RbTaF6 [Fm-3m] was studied in HISS, where its calculated smallest valence-to-conduction band gap at the same k-point equals 9.896 eV.

Within DFT-PBEsol, Ag2S3 [Fdd2] is found to have a formation energy from the elements of 0.03 eV atom⁻¹.

Within RS-DDH, Cs3La3Te2S4 [P1] is found to have a calculated band gap E_g of 3.43 eV.

Within PET-OMat-S (machine-learned potential), Al3B2As5 [R3m] (under biaxial strain of +1.2% in the (10-10) plane) is found to have a cell volume per atom of 20.0 Å^3/atom.

Within DFT-PBEsol, Al5P2AsSb2 [R3m] (under biaxial strain of -3% in the (0001) plane) is found to have an E_strained − E_unstrained of 20.29 meV atom⁻¹ and a mean in-plane stress (negative in compression) of -4.381 GPa.

BaSrMg2SeS3 [Pmm2] was studied in MS1, where its average electron effective mass equals 0.49 m_e.

Ge9Si [I-4] was studied in GAM, where its cell volume per atom equals 24.4 Å^3/atom.

C2N2 [Pbca] was studied in r2SCAN+D3(BJ)-ATM, where its calculated band gap E_g equals 4.96 eV.

Within DFT-PBEsol, CsRb3Co2O4 [Amm2] (remark: without LO-TO splitting) is found to have an ω_max(Γ) of 803 cm⁻¹.

Within DFT-PBEsol, Cs2TeCl2Br4 [I4/mmm] is found to have a cell volume per atom of 34.5 Å^3/atom.

Within DFT-r2SCAN, calcium scandate [P2_1/m] (remark: without LO-TO splitting) is found to have an ω_max(Γ) of 602 cm⁻¹.

TaTiHf4Si4 [P4/m] was studied in DFT-HSE06, where its calculated band gap E_g equals 0.00 eV.

Within DFT-HSE06, Sc5Al3N8 [R-3m] is found to have an average electron effective mass of 0.35 m_e.

MgZn2S2Se [I-4m2] was studied in DFT (LDA), where its Hill shear modulus equals 24.08 GPa, its VRH Young's modulus equals 65.48 GPa, its stiffness matrix element C11 equals 119.8 GPa, its stiffness matrix element C12 equals 44.63 GPa and its stiffness matrix element C13 equals 68.30 GPa.

Within SevenNet-0 (machine-learned potential), V2CGe [R-3m] is found to have a formation energy from the elements of -0.55 eV atom⁻¹.

Within DFT-r2SCAN, Ga4NP2As [Cm] (under biaxial strain of +1.2% in the (001) plane) (remark: without LO-TO splitting) is found to have an ω_max(Γ) of 557 cm⁻¹.